formula & case & method & remark & result \\
\hline
amorphous In-Ga oxide (In:Ga = 2:1) & O atom (of those within 4 Å) whose 1s level changes most at an O vacancy holding one H (charge -1; with two electrons trapped on metals) & HSE06 ΔSCF on r2SCAN geometries & not checked against measurements; a learned potential made the glass; without the cell's charged background, about 0.2 eV higher per unit of positive charge; most sites may ionize in a larger cell; some sites aren't minima in HSE06; some sites include a lasting rearrangement of the glass; most sites are probably less stable than at charge +1 & core-level O 1s binding-energy shift (relative to its element's mean in the defect-free film, mean over the 5 sites where it's bonded to 1 In and 2 Ga) 0.02 eV \\
wurtzite gallium nitride & Mn_Ga–N_i complex, charge 0, spin 5/2, about C1 symmetry, nucleus: Mn with 5 N at 1.89 to 2.07 Å, part of the defect and with the most spin & DD-PBE0 on HSE06 geometries & a state with opposed spins is lower; not HSE06's ground state & net spin on the atom (in its Voronoi cell) 3.828 electrons \\
Ge(111), with one H on each top Ge atom & band of the antisymmetric C-H stretch of CH3 bonded to Si (6 modes per cell) at the reacting site after the step Ge-H* + SiMe3(NMe2) → Ge-SiMe3* + HNMe2, 1.2 nm² cell & PBEsol & the product may have lower forms & harmonic wavenumber (intensity-weighted mean) 3026 cm-1 \\
Hf(NMe2)4 adsorbed on bare monoclinic ZrO2(001) & adsorbed as the whole molecule, 0.93 per square nanometre & r2SCAN+rVV10 & partly dissociated, with a bond stretched by over 18%; the clean slab may have lower forms & net Bader charge on the adsorbate 0.17 e; vacuum level shift on adsorption -0.91 eV \\